First-principles data

r2SCAN+rVV10 run on amorphous Ge–Se (28 at.% Ge and 72 at.% Se) (remark: a learned potential made the glass; this method failed its lab check; its conductivities tend to be low) finished: harmonic (Allen-Feldman) thermal conductivity at 600 K = 0.149 W m⁻¹ K⁻¹
r2SCAN+rVV10 run on amorphous Ag–Sb–Se (7 at.% Ag, 35 at.% Sb and 58 at.% Se) (remark: a learned potential made the glass; this method failed its lab check; its conductivities tend to be low) finished: harmonic (Allen-Feldman) thermal conductivity at 100 K = 0.165 W m⁻¹ K⁻¹, harmonic (Allen-Feldman) thermal conductivity at 150 K = 0.177 W m⁻¹ K⁻¹, harmonic (Allen-Feldman) thermal conductivity at 200 K = 0.181 W m⁻¹ K⁻¹, harmonic (Allen-Feldman) thermal conductivity at 250 K = 0.184 W m⁻¹ K⁻¹, harmonic (Allen-Feldman) thermal conductivity at 400 K = 0.186 W m⁻¹ K⁻¹, harmonic (Allen-Feldman) thermal conductivity at 500 K = 0.187 W m⁻¹ K⁻¹
r2SCAN+rVV10 run on amorphous Zr35Ta28Nb27Ge10 oxide (remark: a learned potential made the glass; this method failed its lab check; its conductivities tend to be low) finished: harmonic (Allen-Feldman) thermal conductivity at 100 K = 0.406 W m⁻¹ K⁻¹, harmonic (Allen-Feldman) thermal conductivity at 150 K = 0.562 W m⁻¹ K⁻¹, harmonic (Allen-Feldman) thermal conductivity at 200 K = 0.673 W m⁻¹ K⁻¹, harmonic (Allen-Feldman) thermal conductivity at 250 K = 0.753 W m⁻¹ K⁻¹, harmonic (Allen-Feldman) thermal conductivity at 400 K = 0.888 W m⁻¹ K⁻¹, harmonic (Allen-Feldman) thermal conductivity at 500 K = 0.932 W m⁻¹ K⁻¹
r2SCAN+rVV10 run on amorphous Hf-Si-Zr-O-N (cation ratio Hf:Si:Zr = 61:24:15, N/(N+O) = 0.23) (remark: a learned potential made the glass; this method failed its lab check; its conductivities tend to be low) finished: harmonic (Allen-Feldman) thermal conductivity at 100 K = 0.361 W m⁻¹ K⁻¹, harmonic (Allen-Feldman) thermal conductivity at 150 K = 0.497 W m⁻¹ K⁻¹, harmonic (Allen-Feldman) thermal conductivity at 200 K = 0.601 W m⁻¹ K⁻¹, harmonic (Allen-Feldman) thermal conductivity at 250 K = 0.679 W m⁻¹ K⁻¹, harmonic (Allen-Feldman) thermal conductivity at 400 K = 0.809 W m⁻¹ K⁻¹, harmonic (Allen-Feldman) thermal conductivity at 500 K = 0.851 W m⁻¹ K⁻¹
r2SCAN+rVV10 run on amorphous InSiGeOx (In:Si:Ge = 66:22:12) (remark: a learned potential made the glass; this method failed its lab check; its conductivities tend to be low) finished: harmonic (Allen-Feldman) thermal conductivity at 100 K = 0.384 W m⁻¹ K⁻¹, harmonic (Allen-Feldman) thermal conductivity at 150 K = 0.491 W m⁻¹ K⁻¹, harmonic (Allen-Feldman) thermal conductivity at 200 K = 0.561 W m⁻¹ K⁻¹, harmonic (Allen-Feldman) thermal conductivity at 250 K = 0.609 W m⁻¹ K⁻¹, harmonic (Allen-Feldman) thermal conductivity at 400 K = 0.682 W m⁻¹ K⁻¹, harmonic (Allen-Feldman) thermal conductivity at 500 K = 0.705 W m⁻¹ K⁻¹
r2SCAN+rVV10 run on amorphous Ge–Si–Sb–Te (29 at.% Ge, 24 at.% Si, 16 at.% Sb and 31 at.% Te) (remark: a learned potential made the glass; this method failed its lab check; its conductivities tend to be low) finished: harmonic (Allen-Feldman) thermal conductivity at 600 K = 0.167 W m⁻¹ K⁻¹
r2SCAN+rVV10 run on amorphous SnMgGaOx (Sn:Mg:Ga = 64:29:7) (remark: a learned potential made the glass; this method failed its lab check; its conductivities tend to be low) finished: harmonic (Allen-Feldman) thermal conductivity at 100 K = 0.436 W m⁻¹ K⁻¹, harmonic (Allen-Feldman) thermal conductivity at 150 K = 0.600 W m⁻¹ K⁻¹, harmonic (Allen-Feldman) thermal conductivity at 200 K = 0.716 W m⁻¹ K⁻¹, harmonic (Allen-Feldman) thermal conductivity at 250 K = 0.797 W m⁻¹ K⁻¹, harmonic (Allen-Feldman) thermal conductivity at 400 K = 0.924 W m⁻¹ K⁻¹, harmonic (Allen-Feldman) thermal conductivity at 500 K = 0.962 W m⁻¹ K⁻¹
r2SCAN+rVV10 run on amorphous Ga–As–S (28 at.% Ga, 36 at.% As and 36 at.% S) (remark: a learned potential made the glass; this method failed its lab check; its conductivities tend to be low) finished: harmonic (Allen-Feldman) thermal conductivity at 600 K = 0.242 W m⁻¹ K⁻¹
r2SCAN+rVV10 run on amorphous HfScTaOx (Hf:Sc:Ta = 76:14:10) (remark: a learned potential made the glass; this method failed its lab check; its conductivities tend to be low) finished: harmonic (Allen-Feldman) thermal conductivity at 100 K = 0.420 W m⁻¹ K⁻¹, harmonic (Allen-Feldman) thermal conductivity at 150 K = 0.584 W m⁻¹ K⁻¹, harmonic (Allen-Feldman) thermal conductivity at 200 K = 0.708 W m⁻¹ K⁻¹, harmonic (Allen-Feldman) thermal conductivity at 250 K = 0.800 W m⁻¹ K⁻¹, harmonic (Allen-Feldman) thermal conductivity at 400 K = 0.948 W m⁻¹ K⁻¹, harmonic (Allen-Feldman) thermal conductivity at 500 K = 0.995 W m⁻¹ K⁻¹
r2SCAN+rVV10 run on amorphous Ge–Si–Te–Se (5 at.% Ge, 7 at.% Si, 61 at.% Te and 27 at.% Se) (remark: a learned potential made the glass; this method failed its lab check; its conductivities tend to be low) finished: harmonic (Allen-Feldman) thermal conductivity at 600 K = 0.125 W m⁻¹ K⁻¹
r2SCAN+rVV10 run on amorphous Si-Sr-O-N (cation ratio Si:Sr = 94:6, N/(N+O) = 0.67) (remark: a learned potential made the glass; this method failed its lab check; its conductivities tend to be low) finished: harmonic (Allen-Feldman) thermal conductivity at 600 K = 1.39 W m⁻¹ K⁻¹
r2SCAN+rVV10 run on amorphous La56Al44 oxynitride with 30% N (remark: a learned potential made the glass; this method failed its lab check; its conductivities tend to be low) finished: harmonic (Allen-Feldman) thermal conductivity at 600 K = 0.865 W m⁻¹ K⁻¹